Computed values

* B2 NiAl in Pm-3m: TASK N(E) within ~0.4 eV of EF 0.400 states/eV per atom
* tetragonal HfZrAg in P4/nmm: MACE-MPA-0 (machine-learned potential) (remark: doubtful: it relaxed to a cell whose proportions differ from the given one's by over 8%) volume 21.0 Å³ per atom
* hexagonal Na3Ba3PBi2 in P-62m: HISS calculated VBM–CBM gap 1.20 eV
* HfTi2N4 in Cmcm, neutral Ti vacancy, 42-atom cell: DFT-r2SCAN N(E) within ~0.4 eV of EF 0.225 states/eV per atom
* orthorhombic SrCO3 (110) surface in Ama2, 8.0 Å thin film: DFT (LDA) calculated VBM–CBM gap 4.09 eV
* TaPtZn2 in P4mm, (110) surface, 8.0 Å film: DFT-HSE06 N(E) within ~0.2 eV of EF 0.405 states/eV per atom
* rhombohedral Ti3In2 in R-3m: DFT-PBEsol C13 56.64 GPa, C33 186.6 GPa, C44 60.61 GPa, maximum atom-resolved spin moment 0.633 Bohr magnetons, Poisson's ratio from the Hill-averaged bulk and shear moduli 0.345, vL (polycrystal) 4.851 km s⁻¹
* double perovskite LiLa2SbO6 (010) surface, 8.6 Å thin film: DFT-HSE06 electron affinity (EA) 2.50 eV
* O3-type NaTiS2, point defect Vac_Ti^{×}, 28-atom host supercell: TASK N(E) within ~0.4 eV of EF 0.367 states/eV per atom
* tetragonal MgSc5Ir4 (110) surface in P4/mmm, 8.9 Å thin film: optB88-vdW work function 4.11 eV
* monoclinic Y5SiSe5 in C2/m: SevenNet-l3i5 (machine-learned potential) Voigt–Reuss–Hill shear modulus 30.67 GPa, polycrystalline Young's modulus (Hill) 78.74 GPa, Poisson's ratio from the Hill-averaged bulk and shear moduli 0.284, vL (polycrystal) 4.539 km s⁻¹, S-wave velocity of the polycrystalline material 2.494 km s⁻¹, Debye temperature (elastic) 277.4 K
* hexagonal Mg3Y3PdCu2 in P-62m: DFT-PBEsol (remark: without LO-TO splitting) highest Γ-point phonon frequency 288 cm^-1
* tetragonal CaWO4 in I4_1/a, point defect Zr_Ca, with 25% zirconium: DFT (LDA) (remark: doubtful: the moment doesn't fit the electron count, so bands are partly filled on this k-mesh) calculated widest gap in the density of states around EF 3.118 eV, calculated ε(lowest unoccupied) − ε(highest occupied) 0.000 eV
* rhombohedral LiSr3NbO6 in R-3c, point defect Pt_Li, substituted fraction x = 1/4: DFT-PBEsol energy of substitution 4.51 eV
* cubic TiPdZnAl (110) surface in F-43m, 6.5 Å thin film: DFT-PBEsol N(E) within ~0.2 eV of EF 0.720 states/eV per atom
* cubic Hf3Zn3N in Fd-3m, point defect Co_Zn (12-fold site), substituted fraction x = 1/12: vdW-DF-cx (remark: doubtful: it includes the strain energy of another functional's geometry) energy of substitution -0.07 eV
* tetragonal Sc4Ga2O (100) surface in I4/mmm, 8.4 Å thin film: r2SCAN+D3(BJ)-ATM surface energy per unit area 1.61 J m-2
* TaRuGe in P-6m2: DFT-HSE06 N(E) within ~0.2 eV of EF 0.334 states/eV per atom, average band velocity magnitude at EF 8.442 10⁵ m/s
* tetragonal CoNi2Cu in P4/mmm: EAM (force field) Voigt–Reuss–Hill shear modulus 74.19 GPa, polycrystalline Young's modulus (Hill) 192.9 GPa, C11 287.3 GPa, C12 65.32 GPa, C13 132.4 GPa, C33 212.8 GPa
* orthorhombic In2AlAs3 (110) surface in Cmc2_1, 4.1 Å thin film: optB88-vdW (remark: doubtful: it includes the strain energy of another functional's geometry) surface energy per unit area 0.54 J m-2
* monoclinic Ta3Mo (100) surface in P2_1/m, 10.6 Å thin film: DFT-r2SCAN N(E) within ~0.2 eV of EF 0.964 states/eV per atom
* rhombohedral PbSnS2 in R3m, point defect Sb_S (6-fold site), substituted fraction x = 1/14: DFT-HSE06 calculated widest gap in the density of states around EF 0.412 eV, calculated ε(lowest unoccupied) − ε(highest occupied) 0.000 eV; vs observed: undoped PbSnS2 (Pnma): optical gap = 1.05 eV
* cubic Ca3Ir4Sn4 in I-43m: optB88-vdW (remark: doubtful: it includes the strain energy of another functional's geometry) heat of formation -0.33 eV atom⁻¹
* Ti2WSi2 in P4/mbm, neutral Ti vacancy, 30-atom cell: DFT-r2SCAN N(E) within ~0.4 eV of EF 0.444 states/eV per atom